SnCO3 (R3m) by DFT-HSE06 → calculated direct band gap 4.41 eV, calculated band gap including spin-orbit coupling 4.22 eV
calcite-type InBO3 (R-3c) by DFT-r2SCAN → magnetic moment 0.00 μB/atom
Mg1 Sn1 Y1 (Pnma) by DFT-r2SCAN → magnetic moment 0.19 μB/atom
Ca3 N3 Rh1 (P63/m) by DFT-r2SCAN → theoretical density 3.87 g/cm^3, energy above the lowest-energy combination of other phases 53 meV/atom, cohesive energy E_c 4.47 eV per atom, density of states at the Fermi energy 0.53 per eV per atom
O3 Sn1 Zr1 (Pnma) by r²SCAN+rVV10 → cell volume per atom 14.3 Å³/atom
N3 Ta2 (C2/m) by DFT-r2SCAN → formation enthalpy -1.13 eV per atom
Ca1 Pd2 Ti5 (P4/mmm) by DFT-r2SCAN → cell volume per atom 18.1 Å³/atom
enargite (Cu3AsS4) by r²SCAN+rVV10 → m_h* along the heaviest direction 1.36 m_0, vertical energy spacing from the valence band edge to the next band below 0.05 eV, minimum energy separation to the next conduction band for states near the CBM 0.20 eV, minimum splitting between the top two valence bands near the VBM 0.01 eV, larger of the average electron and hole effective masses 0.93 m_0